First-principles data

[PBEsol+DMFT] TiAl3-type Pt3V, Ir_Pt (site 2 of 2), sublattice concentration 1/24: maximum dynamically screened moment of a d shell in the paramagnetic state = 0.630 Bohr magnetons, instantaneous d-shell moment (maximum over sites) = 1.968 Bohr magnetons
[PET-OMAD-S (machine-learned potential)] MoSi2-type AlAu2, Ga_Al, sublattice concentration 1/16: substitution energy = 0.72 eV
[HSE06] Cu2CoBr4 (I-42m): formation energy from the elements = -0.78 eV atom⁻¹
[HSE06] Sr-Pd-Sn compound Sr3Pd2Sn3 (#12), (010) face, t_film = 9.3 Å: electronic DOS in a window of about ±0.2 eV centered on the Fermi energy = 0.537 states/eV per atom
[r2SCAN+D3(BJ)] Hf3S6Se4Zr2 (#156), V_Hf (q = 0) (next to 6 Se), supercell of 45 atoms (remark: doubtful: the moment doesn't fit the electron count, so bands are partly filled on this k-mesh): net spin magnetic moment per cell = 3 Bohr magnetons, largest single-site spin moment (m_max) = 0.381 Bohr magnetons
[PBEsol] Nb6MoRu (I4/mmm), (100) surface, 4.5 Å film: specific surface energy = 2.62 J m-2
[PBEsol] Ba3Zn4Ga2 (C2/m), Cd substituting for Zn (next to 2 Ga and 1 Zn), 1 in 12: electronic DOS in a window of about ±0.4 eV centered on the Fermi energy = 0.818 states/eV per atom
[AM05] Hf-Zn-In compound Hf3Zn2In, (101)-cut slab, ~12 Å thick ({301} of the parent tetragonal lattice), outermost Zn replaced by Al: vacuum work function = 3.73 eV
[SCAN] manganese chromium selenide (MnCr2Se4) (#227), O_i (q = 0), supercell of 28 atoms: net spin magnetic moment per cell = 44 Bohr magnetons, largest single-site spin moment (m_max) = 4.355 Bohr magnetons
[HSE06] Al8As4P3Sb (#6), Al_Sb (q = 0), supercell of 64 atoms: calculated largest E_g near the Fermi energy = 1.257 eV, calculated ε(lowest unoccupied) − ε(highest occupied) = 1.257 eV
[PBEsol] stannite Cu2CdGeSe4 (I-42m), Pd substituting for Ge, 1 in 5: substitution energy = 1.14 eV
[PBEsol] BaSr2Pd2Cd2 (C2/c) (remark: doubtful: it relaxed to a cell whose proportions differ from the given one's by over 8%): formation energy from the elements = -0.41 eV atom⁻¹
[MACE-MPA-0 (machine-learned potential)] Ca-Ga-Al compound Ca4Ga2Al (#166): lowest q = 0 optical phonon frequency ν_opt (minus sign if imaginary) = 79.54 cm^-1
[HISS] calcium tin sulfide (CaSn2S5) (#2), (010) face, t_film = 12.8 Å: calculated VBM–CBM gap = 2.20 eV
[HSE06+D3(BJ)] ReS4Se2W2 (#8), 2D sheet, 1-layer-thick film: calculated VBM–CBM gap = 0.00 eV
[PET-OMat-S (machine-learned potential)] LaPt2Ge (Pnma), (001) surface, 8.8 Å film: specific surface energy = 1.02 J m-2